First-principles data

Task: estimate the LAK result for InB4As5 (R3m) (remark: doubtful).
Answer: N(E) within ~0.2 eV of EF 0.193 states/eV per atom

Q: What does DFT (PBEsol) give for fluorite-type cobalt disilicide (Fm-3m) (-4.5% (001) biaxial strain)?
A: The N(E) within ~0.2 eV of EF is 0.349 states/eV per atom, the mean Fermi velocity ⟨vF⟩ is 6.960 10⁵ m/s, the strain energy is 38.35 meV atom⁻¹ and the mean in-plane normal stress in the tension-positive convention is -10.54 GPa.

Task: estimate the DFT (LDA) result for the Li-Ag-Sn compound LiAgSn2 (P-3m1) (keeping the LiCuSn2 lattice).
Answer: N(E) within ~0.2 eV of EF 0.399 states/eV per atom and mean Fermi velocity ⟨vF⟩ 9.978 10⁵ m/s

Q: What does DFT (PBE) give for the Cs-Bi compound Cs3Bi2 (C2/c)?
A: The N(E) within ~0.2 eV of EF is 1.180 states/eV per atom.